First-principles data

YNi₂InO₇ (space group P4₁22, #91), (110) slab, no spin; r²SCAN+U; E_surf 2.21 J m-2
MgGaAlO₄ (space group Imma, #74), temperature: 300, grain: 20; Boltzmann equation in r²SCAN; average κL at 300 K (BTE, r2SCAN) 40.05 W m⁻¹ K⁻¹; worst-direction phonon thermal conductivity kph at 300 K (Boltzmann transport, r2SCAN) 38.14 W m⁻¹ K⁻¹; ratio of largest to smallest principal lattice thermal conductivity at 300 K from the phonon Boltzmann equation at the r²SCAN level 1.09; mean relative phonon linewidth at 300 K (BTE, r2SCAN) 0.71 %; off-diagonal share of the lattice thermal conductivity at 300 K from r2SCAN Boltzmann transport 1.57 %; average lattice thermal conductivity at 300 K for a grain size of 20 nm (r2SCAN) 10.1 W m⁻¹ K⁻¹
NaGa₃N₃H (space group P3m1, #156), temperature: 300; r2SCAN; phonon thermal conductivity κph in the direction where it is highest, from the Boltzmann equation with r2SCAN at 300 K 45.06 W m⁻¹ K⁻¹; average lattice thermal conductivity κL at 300 K without isotope scattering (Boltzmann transport equation, r2SCAN) 32.53 W m⁻¹ K⁻¹; four-phonon scattering fraction for heat-carrying modes at 300 K from the Boltzmann transport equation with r2SCAN 9.6 %; phonon mean-free-path at a normalised accumulated thermal conductivity of 0.5 at 300 K (Peierls–Boltzmann equation, r²SCAN) 57.2 nm; BTE-calculated LTC along the a axis at 300 K using r2SCAN 45.06 W m⁻¹ K⁻¹; phonon thermal conductivity along b at 300 K from r²SCAN Boltzmann transport calculations 45.06 W m⁻¹ K⁻¹
LiAg₃Si₂O₆ (space group P2₁, #4); r²SCAN+rVV10; cell volume per atom 12.2 Å³/atom
BeIrSbS₂ (space group Pca2₁, #29), wavelength: 430, thickness: 500, diameter: 20, bias: 1.2, gap: HSE06, bands: semilocal; a photodiode's simulation (drift-diffusion, with HSE06's gap and AMSET on r²SCAN's bands); photodiode 3 dB bandwidth 26.97 GHz; quantum efficiency at a wavelength of 430 nm 99 %; bandwidth-efficiency product (BEP) 26.79 GHz; saturation current density J_sat 5761.9 A/cm²
Ir₂Pt₄InSn (space group P4/mmm, #123); PBEsol; modulus of rigidity 105 GPa; Young's modulus (Y) 276 GPa
Mo₂CrSi₂B₆P₁₂ (space group C2, #5), (001) slab, no spin; r2SCAN; E_surf 0.28 J m-2
Sr₃Pb₂Be₄Ti₄O₁₇ (space group C2, #5); r2SCAN; enthalpy of formation -2.96 eV/atom
HfCl2 (space group P63/mmc), temperature: 300; r²SCAN+rVV10; phonon thermal conductivity κph in the direction where it is highest, from the Boltzmann equation with r2SCAN at 300 K 69.93 W m⁻¹ K⁻¹; average lattice thermal conductivity κL at 300 K without isotope scattering (Boltzmann transport equation, r2SCAN) 52.01 W m⁻¹ K⁻¹; four-phonon scattering fraction for heat-carrying modes at 300 K from the Boltzmann transport equation with r2SCAN 7.2 %; phonon mean-free-path at a normalised accumulated thermal conductivity of 0.5 at 300 K (Peierls–Boltzmann equation, r²SCAN) 153.9 nm; BTE-calculated LTC along the a axis at 300 K using r2SCAN 69.93 W m⁻¹ K⁻¹; phonon thermal conductivity along b at 300 K from r²SCAN Boltzmann transport calculations 69.93 W m⁻¹ K⁻¹
Nd₂MgSnO₆ (space group P2₁/c, #14); r2SCAN; bulk modulus K 157 GPa
Y2Rh (space group I4/mmm); r2SCAN (remark: the magnetic order is undecided); magnetization M 0.07 μ_B/atom
Li₂Pd₃ (space group R3̄m, #166); r2SCAN; density ρ 7.92 g cm⁻³; E_hull (compound itself excluded from the hull) 54 meV per atom; E_coh per atom 3.41 eV/atom; density of states at the Fermi energy 0.44 per eV per atom